Relaxed structures from a DFT study of Te on P's site at the In core of the 30° Shockley partial in InP (F-43m)

They can include metastable forms and reference structures, such as a clean host or a free molecule. Learned potentials proposed many of the starting structures, and made any amorphous part.

The defect in the dipole's cell (In288P287Te), relaxed in r2SCAN:
576
Lattice="22.3452 -20.4671 0.9988 21.172 20.4671 -0.9253 0 0 16.707" pbc="T T T"
P 13.005 9.785 -0.407
In 27.545 7.219 -0.251
P 27.512 9.774 -0.254
In 15.435 10.616 -0.279
In 29.904 10.647 -0.337
P 15.467 13.182 -0.256
P 17.896 6.384 -0.229
P 25.141 6.372 -0.193
In 20.313 7.223 -0.192
P 20.285 9.779 -0.208
In 22.698 10.625 -0.202
P 22.7 13.182 -0.164
In 17.893 14.028 -0.174
In 25.106 14.034 -0.197
In 25.214 3.818 -0.132
P 17.972 16.592 -0.078
P 25.132 16.589 -0.114
In 20.397 17.469 -0.057
In 15.858 0.44 0.034
In 22.932 0.413 0.023
P 13.521 -0.481 0.14
In 27.992 -2.98 0.235
In 13.548 -3.035 0.294
P 32.917 -3.793 0.361
In 11.175 -6.565 0.487
In 32.92 -6.378 0.48
P 11.226 -4.051 0.496
P 8.736 -7.28 0.623
In 6.348 -3.005 0.74
In 35.386 -3.236 0.794
P 6.398 -0.443 0.875
In 4.067 0.47 0.995
P 42.967 -0.438 1.104
Te 35.589 -0.395 1.221
In 40.587 0.452 1.18
P 4.409 3.004 1.245
In 6.863 3.831 1.306
P 6.922 6.388 1.42
In 35.922 3.881 1.517
P 9.977 -0.639 1.638
P 35.971 6.431 1.557
In 9.361 7.2 1.617
P 11.893 2.92 1.718
P 33.5 3.178 1.708
In 31.138 7.295 1.707
P 31.128 9.838 1.734
In 11.794 10.659 1.665
In 14.303 3.821 1.844
P 14.245 6.379 1.762
P 28.76 6.386 1.833
In 16.669 7.221 1.85
P 16.655 9.78 1.821
In 26.31 10.626 1.841
In 28.821 3.828 1.899
P 21.524 6.375 1.903
In 23.934 7.221 1.895
P 23.904 9.777 1.883
In 19.075 10.625 1.879
P 19.094 13.186 1.917
P 26.305 13.181 1.876
In 21.509 14.04 1.933
P 31.198 -0.468 1.996
P 19.184 2.973 1.953
P 26.425 2.968 1.961
In 21.595 3.82 1.969
P 21.57 16.6 2.026
In 23.982 17.467 2.001
P 24.167 -0.444 2.109
In 12.246 0.41 2.144
In 19.344 0.424 2.133
In 26.564 0.415 2.07
P 16.945 -0.429 2.184
P 19.532 -17.463 2.299
In 21.949 -16.612 2.25
P 22.009 -14.056 2.336
In 24.427 -13.208 2.341
In 21.993 -6.393 2.339
P 21.925 -3.839 2.262
In 17.101 -2.981 2.298
In 24.337 -2.994 2.269
In 17.202 -13.186 2.396
P 17.2 -10.635 2.426
P 24.445 -10.65 2.372
In 19.61 -9.791 2.375
In 26.866 -9.809 2.416
P 19.582 -7.237 2.357
P 26.852 -7.249 2.385
In 14.752 -6.403 2.448
P 14.708 -3.848 2.408
P 29.228 -3.841 2.357
In 31.647 -2.959 2.411
In 29.272 -6.4 2.463
In 9.963 -3.102 2.48
In 33.302 0.789 2.519
P 31.725 -10.69 2.561
In 12.372 -9.814 2.568
P 12.356 -7.267 2.611
P 34.16 -7.229 2.599
In 7.532 -6.434 2.719
In 36.604 -6.444 2.835
P 7.56 -3.884 2.778
In 7.829 0.429 2.806
P 36.659 -3.872 2.922
In 39.106 -3.017 3.006
P 2.983 -0.441 3.103
P 39.383 -0.46 3.244
In 0.6 0.439 3.162
P 8.137 2.929 3.377
In 37.073 0.49 3.556
P 37.107 3.038 3.603
In 10.595 3.722 3.747
P 10.585 6.307 3.727
In 34.775 7.275 3.665
In 32.362 4.031 3.843
P 32.338 6.547 3.809
In 13.002 7.206 3.834
P 13.007 9.781 3.772
In 29.922 10.662 3.834
P 17.889 6.371 3.95
In 27.553 7.238 3.922
P 27.523 9.792 3.92
In 15.434 10.62 3.902
P 15.463 13.185 3.934
P 15.527 2.968 3.97
P 30.035 2.966 3.975
In 17.953 3.813 4.026
In 25.213 3.822 4.041
P 25.151 6.378 3.98
In 20.307 7.218 3.986
P 20.288 9.777 3.968
In 22.701 10.63 3.974
P 22.716 13.19 4.011
In 17.886 14.036 4.006
In 25.126 14.049 3.979
In 30.073 0.383 4.134
P 22.814 2.969 4.065
P 17.942 16.599 4.104
P 25.193 16.611 4.06
In 20.369 17.458 4.122
P 27.697 -0.459 4.208
P 20.579 -0.44 4.207
In 15.659 0.424 4.235
In 22.97 0.418 4.189
P 23.135 -17.472 4.337
In 25.558 -16.61 4.34
In 20.718 -2.99 4.345
In 18.348 -16.594 4.406
P 25.631 -14.053 4.434
In 20.808 -13.197 4.43
P 23.205 -7.242 4.435
In 18.377 -6.393 4.449
P 18.317 -3.841 4.379
P 25.557 -3.849 4.378
In 27.974 -3.001 4.42
P 13.221 -0.437 4.368
P 18.395 -14.042 4.477
In 28.057 -13.209 4.5
P 20.814 -10.641 4.463
P 28.091 -10.647 4.516
In 16.002 -9.794 4.527
In 23.23 -9.798 4.457
P 15.975 -7.245 4.519
In 25.624 -6.404 4.462
In 13.476 -2.986 4.474
P 13.603 -10.652 4.622
In 30.519 -9.8 4.629
P 30.53 -7.224 4.568
P 32.981 -3.734 4.55
In 11.113 -6.357 4.672
In 32.949 -6.325 4.659
P 11.059 -3.768 4.69
P 8.731 -7.254 4.798
In 6.436 -2.998 4.908
In 35.44 -2.985 5.013
P 6.743 -0.44 4.999
In 4.302 0.429 5.137
P 42.9 -0.449 5.291
In 33.566 0.684 5.276
In 40.524 0.431 5.381
P 4.448 2.984 5.411
P 35.804 -0.475 5.525
In 6.888 3.817 5.461
P 6.935 6.38 5.583
In 35.947 3.941 5.721
P 35.977 6.477 5.753
In 9.367 7.204 5.785
In 11.795 10.668 5.838
P 11.843 2.884 5.924
P 33.56 3.15 5.9
P 14.232 6.356 5.944
In 31.128 7.316 5.918
P 31.124 9.854 5.919
In 14.274 3.791 6.034
In 28.807 3.834 6.041
P 28.754 6.392 6.006
In 16.659 7.208 6.026
P 16.653 9.77 5.996
In 26.31 10.62 6.018
P 19.191 2.972 6.126
P 26.414 2.97 6.136
In 21.601 3.818 6.145
P 21.527 6.373 6.078
In 23.937 7.219 6.068
P 23.903 9.774 6.059
In 19.073 10.621 6.053
P 19.098 13.182 6.086
P 26.3 13.173 6.058
In 21.513 14.04 6.104
P 31.433 -0.391 6.205
P 21.577 16.599 6.188
In 23.988 17.476 6.156
P 16.967 -0.438 6.28
P 24.135 -0.448 6.306
In 19.36 0.423 6.268
In 26.518 0.417 6.285
In 21.934 -16.609 6.43
P 21.921 -3.84 6.449
P 19.521 -17.477 6.479
P 22.004 -14.053 6.513
In 24.42 -13.197 6.519
P 24.447 -10.64 6.547
P 19.581 -7.233 6.543
In 21.992 -6.393 6.521
P 14.709 -3.857 6.534
P 29.251 -3.818 6.531
In 17.1 -2.989 6.454
In 24.332 -2.997 6.452
In 17.213 -13.173 6.582
P 17.204 -10.624 6.614
In 19.614 -9.786 6.558
In 26.87 -9.798 6.596
P 26.864 -7.237 6.561
In 14.757 -6.409 6.605
In 29.286 -6.382 6.637
In 31.671 -2.919 6.583
In 12.103 0.399 6.564
P 31.729 -10.686 6.734
In 12.373 -9.82 6.704
P 12.359 -7.274 6.699
P 34.16 -7.221 6.775
In 7.527 -6.45 6.907
In 9.928 -3.1 6.917
In 36.593 -6.407 7.011
P 7.529 -3.904 6.999
P 36.648 -3.844 7.112
In 39.089 -2.994 7.2
P 3.014 -0.429 7.189
In 7.687 0.449 7.23
In 0.623 0.438 7.278
P 39.31 -0.439 7.454
In 36.926 0.466 7.628
P 8.093 2.967 7.578
P 9.934 -0.63 7.745
P 37.107 3.018 7.776
In 10.565 3.743 7.941
P 10.577 6.323 7.905
In 34.754 7.303 7.854
P 13.007 9.788 7.945
In 32.347 3.932 7.99
P 32.346 6.479 7.976
In 12.998 7.213 8.009
In 29.903 10.65 8.02
P 15.557 2.972 8.142
P 29.992 3.005 8.142
P 17.898 6.381 8.124
In 27.545 7.22 8.104
P 20.287 9.779 8.143
P 27.512 9.775 8.1
In 15.435 10.624 8.073
P 15.47 13.189 8.093
In 30.154 0.459 8.237
P 22.81 2.966 8.246
In 17.97 3.83 8.197
In 25.214 3.819 8.224
P 25.141 6.373 8.161
In 20.314 7.223 8.161
In 22.7 10.624 8.15
P 22.702 13.181 8.188
In 17.894 14.038 8.175
In 25.107 14.033 8.155
P 25.133 16.588 8.237
P 17.971 16.598 8.265
In 20.396 17.468 8.292
P 20.529 -0.434 8.394
P 27.769 -0.437 8.352
In 15.859 0.44 8.388
In 22.931 0.413 8.381
P 23.144 -17.474 8.501
In 25.567 -16.612 8.498
In 20.699 -2.985 8.523
P 13.523 -0.481 8.494
In 18.34 -16.609 8.586
P 25.635 -14.056 8.599
In 20.806 -13.199 8.61
P 20.82 -10.643 8.64
In 23.234 -9.796 8.636
P 23.214 -7.24 8.612
In 18.362 -6.387 8.628
In 25.631 -6.396 8.637
P 18.293 -3.832 8.559
P 25.571 -3.84 8.553
In 13.548 -3.035 8.647
In 27.988 -2.982 8.591
P 18.397 -14.052 8.656
In 28.064 -13.222 8.666
P 28.092 -10.656 8.69
In 15.985 -9.786 8.707
P 15.954 -7.233 8.701
P 30.527 -7.23 8.744
P 32.974 -3.746 8.723
P 13.572 -10.613 8.806
In 30.518 -9.805 8.803
In 11.176 -6.565 8.839
In 32.945 -6.329 8.836
P 11.226 -4.051 8.849
P 8.736 -7.278 8.978
In 6.349 -3.005 9.092
In 35.414 -2.933 9.188
P 6.402 -0.444 9.225
In 4.072 0.471 9.344
P 42.969 -0.441 9.448
In 40.579 0.427 9.512
P 35.601 -0.396 9.623
P 4.412 3.005 9.597
In 6.865 3.833 9.659
P 6.924 6.39 9.773
In 35.924 3.9 9.882
P 35.969 6.448 9.916
P 9.978 -0.639 9.99
In 9.363 7.204 9.97
In 11.796 10.666 10.015
P 11.893 2.92 10.071
P 33.521 3.136 10.059
P 14.245 6.379 10.114
In 31.137 7.3 10.072
P 31.126 9.842 10.092
In 14.303 3.821 10.197
P 28.758 6.389 10.188
In 16.671 7.218 10.2
In 23.934 7.223 10.249
P 16.658 9.777 10.167
P 23.904 9.778 10.237
In 19.076 10.625 10.23
In 26.31 10.627 10.195
P 26.305 13.182 10.23
P 31.256 -0.453 10.344
P 19.184 2.973 10.308
P 26.423 2.969 10.317
In 21.594 3.821 10.323
In 28.818 3.83 10.254
P 21.524 6.375 10.257
P 19.097 13.185 10.264
In 21.511 14.039 10.285
In 26.565 0.416 10.433
P 21.573 16.598 10.375
In 23.984 17.466 10.352
P 16.945 -0.428 10.539
P 24.168 -0.443 10.465
In 12.247 0.41 10.497
In 19.343 0.425 10.488
In 21.945 -16.615 10.602
P 21.924 -3.838 10.616
In 24.336 -2.994 10.623
P 19.537 -17.482 10.65
P 22.009 -14.059 10.688
In 24.426 -13.209 10.694
P 24.445 -10.651 10.725
In 19.611 -9.79 10.729
P 19.582 -7.236 10.711
P 26.854 -7.249 10.737
In 21.993 -6.392 10.692
P 29.227 -3.841 10.71
In 17.101 -2.98 10.653
In 31.644 -2.954 10.742
In 33.496 0.667 10.687
In 17.201 -13.185 10.753
P 17.202 -10.634 10.781
In 26.867 -9.808 10.769
In 14.751 -6.401 10.803
In 29.275 -6.399 10.811
P 14.708 -3.847 10.762
In 9.964 -3.102 10.833
P 31.728 -10.686 10.913
In 12.37 -9.808 10.926
P 34.164 -7.223 10.95
P 12.355 -7.261 10.966
In 7.531 -6.432 11.073
P 7.559 -3.883 11.132
In 36.599 -6.411 11.167
P 36.669 -3.847 11.248
In 7.83 0.428 11.159
In 39.114 -3.01 11.357
P 2.99 -0.442 11.45
In 0.609 0.438 11.501
P 39.378 -0.459 11.58
In 36.989 0.38 11.659
P 8.137 2.928 11.73
P 37.104 2.961 11.925
In 34.768 7.282 12.018
In 10.595 3.721 12.1
P 10.585 6.306 12.079
P 13.007 9.779 12.121
In 32.375 3.993 12.174
P 32.342 6.52 12.158
In 13.002 7.204 12.185
In 15.435 10.614 12.245
In 29.92 10.665 12.191
P 15.526 2.969 12.323
P 30.035 2.968 12.327
P 17.888 6.371 12.303
P 25.149 6.379 12.335
In 20.306 7.219 12.34
In 27.55 7.239 12.277
P 20.287 9.778 12.321
P 27.522 9.794 12.276
In 22.7 10.631 12.329
P 15.467 13.177 12.257
In 25.125 14.05 12.333
P 22.812 2.969 12.419
In 17.953 3.814 12.38
In 25.211 3.824 12.395
P 22.715 13.191 12.365
In 17.888 14.029 12.354
P 17.955 16.59 12.448
P 25.192 16.612 12.414
In 22.969 0.418 12.544
In 30.113 0.389 12.471
In 20.378 17.457 12.472
P 27.726 -0.453 12.556
P 20.578 -0.439 12.562
In 15.658 0.424 12.589
P 23.138 -17.472 12.686
In 18.324 -16.621 12.744
In 25.559 -16.61 12.692
P 18.316 -3.84 12.733
P 25.558 -3.848 12.73
In 20.717 -2.99 12.7
P 13.22 -0.436 12.722
P 18.391 -14.061 12.826
P 25.632 -14.054 12.786
In 20.8 -13.205 12.781
P 20.812 -10.647 12.815
In 23.228 -9.8 12.809
P 23.205 -7.244 12.788
In 18.377 -6.393 12.802
In 25.624 -6.404 12.814
In 13.476 -2.985 12.829
In 27.974 -2.996 12.771
In 28.058 -13.21 12.853
P 28.091 -10.647 12.869
In 16.001 -9.793 12.88
P 15.974 -7.244 12.873
P 30.531 -7.226 12.918
P 32.99 -3.736 12.887
P 13.6 -10.646 12.978
In 30.519 -9.801 12.981
In 11.112 -6.354 13.028
In 32.95 -6.325 13.008
P 11.058 -3.766 13.044
P 8.73 -7.251 13.153
In 6.435 -2.997 13.262
In 35.456 -2.991 13.339
P 6.741 -0.439 13.353
In 4.299 0.428 13.49
In 33.584 0.667 13.485
P 42.92 -0.451 13.631
In 40.55 0.432 13.685
P 35.835 -0.478 13.776
P 4.447 2.982 13.765
In 6.887 3.814 13.815
P 6.934 6.377 13.936
In 35.949 3.922 14.015
P 35.978 6.462 14.093
In 9.366 7.199 14.137
P 33.57 3.11 14.231
In 11.793 10.657 14.189
P 11.842 2.884 14.278
P 14.231 6.356 14.297
In 31.132 7.307 14.26
P 16.651 9.771 14.346
P 31.125 9.847 14.27
In 14.273 3.791 14.387
In 28.804 3.835 14.386
P 21.526 6.374 14.432
P 28.754 6.393 14.359
In 16.658 7.209 14.378
In 23.935 7.22 14.423
P 23.901 9.775 14.413
In 19.072 10.62 14.407
In 26.308 10.621 14.372
P 19.096 13.182 14.441
P 26.298 13.174 14.413
P 31.472 -0.382 14.544
P 19.19 2.973 14.481
P 26.412 2.969 14.487
In 21.599 3.819 14.499
In 21.511 14.041 14.459
P 21.577 16.601 14.545
In 23.988 17.477 14.511
P 16.965 -0.438 14.635
In 19.359 0.423 14.622
In 26.527 0.416 14.626
P 24.141 -0.448 14.656
P 19.523 -17.478 14.821
In 21.934 -16.61 14.778
P 21.922 -3.84 14.802
In 17.099 -2.988 14.808
In 24.333 -2.997 14.805
P 22.004 -14.054 14.864
In 17.211 -13.177 14.923
In 24.42 -13.198 14.871
P 24.445 -10.641 14.9
In 19.613 -9.788 14.909
In 26.868 -9.8 14.948
P 19.581 -7.235 14.896
P 26.862 -7.238 14.913
In 21.992 -6.394 14.874
P 14.708 -3.857 14.888
P 29.251 -3.82 14.881
In 31.666 -2.912 14.897
In 12.101 0.399 14.917
P 17.204 -10.628 14.964
In 14.756 -6.409 14.959
In 29.284 -6.385 14.984
P 31.726 -10.692 15.086
In 12.372 -9.82 15.059
P 12.358 -7.273 15.054
P 34.157 -7.232 15.125
In 36.604 -6.457 15.341
In 7.525 -6.448 15.262
In 9.927 -3.099 15.272
P 7.528 -3.903 15.353
P 36.679 -3.893 15.417
In 39.113 -3.021 15.548
P 3.01 -0.428 15.545
In 0.619 0.439 15.633
In 7.684 0.448 15.585
In 37.11 0.536 15.698
P 39.412 -0.468 15.792
P 8.092 2.966 15.933
P 9.932 -0.629 16.1
P 37.12 3.045 16.096
In 34.758 7.288 16.196
In 10.563 3.742 16.295
In 32.346 3.918 16.305
P 10.575 6.321 16.259
P 32.349 6.467 16.32
In 12.997 7.21 16.363
P 15.556 2.973 16.496
P 29.99 3.003 16.488
In 30.161 0.459 16.56
P 22.81 2.966 16.599
In 17.968 3.832 16.552
P 20.53 -0.435 16.746
P 27.774 -0.436 16.696
P 23.14 -17.473 16.853
In 18.357 -16.589 16.925
In 25.565 -16.615 16.852
P 18.292 -3.833 16.912
P 25.574 -3.839 16.905
In 20.699 -2.986 16.877
P 25.631 -14.059 16.952
P 18.401 -14.039 17.004
In 20.812 -13.195 16.962
In 28.06 -13.229 17.019
P 28.084 -10.664 17.043
P 20.821 -10.64 16.993
In 23.235 -9.795 16.989
P 23.215 -7.239 16.965
In 18.362 -6.388 16.981
In 25.633 -6.395 16.99
In 15.984 -9.79 17.058
P 15.954 -7.236 17.054
P 30.505 -7.25 17.097
P 13.574 -10.625 17.156
In 30.509 -9.822 17.157
